Calculated properties

[r2SCAN with HSE06 band edges] GaPSeS3 (P1), N on S's site, site 1a at 0.36 0.86 0.26 (remark: further charges may be stable): no-phonon line energy for electron trapping by the defect in charge state 0 = 2.22 eV, Franck–Condon relaxation energy on electron trapping by the 0 charge state = 0.58 eV, mean energy of the phonons coupled to electron capture by a center of charge 0 = 46 meV, lower bound on the HR factor for electron capture at charge 0 = 12.5, classical barrier for electron capture by multiphonon emission at a center of charge 0 = 1.15 eV, photoluminescence peak energy for radiative recombination of a conduction-band electron with the defect in charge state 0 = 1.64 eV
[DFT-HSE06] rutile GeO2, Ge vacancy defect paired with H at an interstitial site (remark: the host may rearrange around v_Ge–H_i(0); v_Ge–H_i can rearrange into a lower defect): metastable transition level ε(1-/0) measured from the VBM = 1.56 eV, metastable transition level ε(1-/0) measured down from the CBM = 2.18 eV
[DFT-r2SCAN] ILi, neutral I vacancy defect, rock-salt, q = 0, unpaired electrons: 1 (remark: this method missed its lab check): formation energy referenced to half an isolated I2 molecule = 3.99 eV
[DFT-r2SCAN] Bi2CaMn2 (#11), (001) surface, top layer Bi, then Mn: computed band gap at the surface = 0.00 eV